First-principles data

Crystal	Symmetry	System	Theory	Remark	Result
orthorhombic RbKMn2Cl6	Cmmm	-	DFT (PBEsol)	doubtful	m_h* (harmonic average over directions) 0.587 mₑ
SrCuBiS3	P21/m	-	DFT (PBEsol)	doubtful	m_h* (harmonic average over directions) 1.338 mₑ
monoclinic In2GaTeSe2	Cm	-	r2SCAN+D3(BJ)	-	m_h* (harmonic average over directions) 0.227 mₑ
monoclinic ZnGa2Po3Te	Cm	-	r2SCAN meta-GGA	doubtful: the gap is so narrow that the bands may be inverted	m_h* (harmonic average over directions) 0.089 mₑ
trigonal KNaPH	P3m1	-	TM	-	m_h* (harmonic average over directions) 1.054 mₑ
monoclinic Al2AsN	Cm	-	SG4	doubtful	m_h* (harmonic average over directions) 0.571 mₑ
rhombohedral Cd2Zn3S2Se3	R3m	-	r2SCAN meta-GGA	-	m_h* (harmonic average over directions) 0.408 mₑ
monoclinic CaSn2Br6	C2/m	nanosheet, 2 ML	DFT-LDA	doubtful	m_h* (harmonic average over directions) 1.901 mₑ
rhombohedral MgCdSeTe	R3m	-	r2SCAN meta-GGA	-	m_h* (harmonic average over directions) 0.316 mₑ
ScTaO4	P21	-	r2SCAN meta-GGA	doubtful	m_h* (harmonic average over directions) 3.401 mₑ
tetragonal HfZrTiSiO8	I-4	-	DFT (PBEsol)	-	m_h* (harmonic average over directions) 2.306 mₑ; Hill-averaged shear modulus G_H 42.96 GPa; Young's modulus (Voigt–Reuss–Hill average) 121.4 GPa; elastic stiffness constant C11 388.4 GPa; elastic stiffness constant C12 223.4 GPa; elastic stiffness constant C13 138.7 GPa
Ge3As2P	C2/m	-	rev-vdW-DF2	doubtful: the gap is so narrow that the bands may be inverted	m_h* (harmonic average over directions) 0.261 mₑ